Calculated properties

Compound & System & Method & Remark & ΔE$_{rxn}$ (separated reactants → adsorbed products) [eV] \\
\hline
a-HfO$_2$ with a surface OH coverage of 6.7 per nm² & reaction [C7H5O2]* + HfCl4 → Cl* + [C7H5O2]HfCl3* at a full inhibitor layer of benzoic acid (bound by PhCOOH + OH* → C7H5O2* + H2O; 5.0 per nm²), less one molecule per cell,, 1.19 nm² cell & r2SCAN+rVV10 & not checked against measurements; in the adsorbed product the ligand only bridges to the surface; one patch of a glass that a learned potential made; other bonds change too & -0.39 \\